{"compound": "Ag-substituted C54-TiSi2(131) (one Ti site, 2.8 Å below the Si/Ti-terminated surface)", "system": "axes a < b < c", "method": "r²SCAN+rVV10 on rescaled rev-vdW-DF2 geometries", "remark": "the same calculation in rev-vdW-DF2 missed its lab check on pure metals", "reaction energy ΔE for host + Ag(s) → Ag-substituted host + Ti(s) [eV]": 3.54, "segregation energy relative to the equivalent site 4.6 Å below the surface (negative if this site is favored) [eV]": 0.26}